Calculated properties

| Formula | Space group | System | Theory | Remark | E_vac − E_CBM [eV] | measured |
|---|---|---|---|---|---|---|
| ZrSnS4 | - | neutral Zr vacancy in a sheet, 36-atom cell | GGA-PBEsol | doubtful | 5.1 | - |
| HfSnPtS6 (hafnium tin platinum sulfide) | P312 | free-standing 2D crystal, 4 ML | r²SCAN+rVV10 | - | 5.1 | - |
| SrI2 (strontium iodide) | Pbca | (010) surface, film 22.7 angstroms in thickness | HSE | - | 2.6 | - |
| Ag2TeI4 | I4/m | (101) surface, film 11.0 angstroms in thickness | HSE | - | 3.7 | - |
| AgCoF4 (silver cobalt fluoride) | Cmmm | (010) surface, film 10.9 angstroms in thickness | PBEsol+U | not the ground state | 6.3 | - |
| InGaPAs | Pmm2 | (100) surface, film 10.1 angstroms in thickness | LAK | - | 4.0 | - |
| RbAuTe | P63/mmc | (11-20) surface, 7.0 Å film | HSE12s | - | 2.6 | - |
| RbK2P (rubidium potassium phosphide) | Fm-3m | (110) surface, film 14.0 angstroms in thickness | HSE | - | 1.9 | - |
| Rb4KI5 (rubidium potassium iodide) | I4/mmm | (001) surface, film 18.1 angstroms in thickness | r²SCAN | - | 1.3 | - |
| Ga5N2P2As | Imm2 | (100) surface, film 7.3 angstroms in thickness | r²SCAN | - | 4.1 | - |
| AgTl2VCl6 (silver thallium vanadium chloride) | - | slab model of the (10-10) surface, thickness ≈ 12 Å, indices referred to the ordered cell, Br substituted for the outermost Cl | r²SCAN | - | 5.1 | - |
| LiLa2O3H | Immm | (010) surface, film 3.7 angstroms in thickness | r²SCAN | - | 0.9 | - |
| SrGeV2O8 | C2/m | (100) surface, film 12.6 angstroms in thickness | HSE | - | 4.9 | - |
| HfZrN2O | I4mm | (100) surface, film 6.0 angstroms in thickness | HSE | - | 1.7 | - |
| Rb5H3Cl2 | C2/m | (100) surface, film 6.2 angstroms in thickness | GGA-PBEsol | - | 1.3 | - |
| intermetallic SrAgBi | F-43m | (110) surface, film 10.0 angstroms in thickness | TM | - | 3.4 | - |
| PbSe | P63/mmc | (10-10) surface, 7.3 Å film | r²SCAN+rVV10 | - | 4.1 | PbSe (Fm-3m): electron affinity 4.2 eV |
| Li2YO6I | R-3 | (11-20) surface, 10.3 Å film | HSE | - | 4.5 | - |
| ZrTiSnS6 (zirconium titanium tin sulfide) | - | neutral antisite zirconium on the tin sublattice in a sheet, simulation box of 36 atoms | LDA | - | 6.1 | - |
| Ca3STe2 | P63/mmc | (10-10) surface, 11.0 Å film | HSE | doubtful: the cells may differ in a second way, such as a distortion that only some of them made, so their differences needn't come from the stated change | 3.4 | - |
| Cd5SeTe4 | I-4m2 | (100) surface, film 9.1 angstroms in thickness | r²SCAN | - | 3.9 | - |
| KNaPH | P3m1 | (11-20) surface, film 9.9 angstroms in thickness | GGA-PBEsol | - | 2.3 | - |
| Sr4PbSe5 | I4/m | (100) surface, 19.6 Å film | r²SCAN+rVV10 | - | 2.2 | - |
| YAl3O6 (yttrium aluminum oxide) | - | slab model of the (100) surface, thickness ≈ 10 Å, indices referred to the ordered cell, Sc substituted for the outermost Al | GGA-PBEsol | - | 1.3 | - |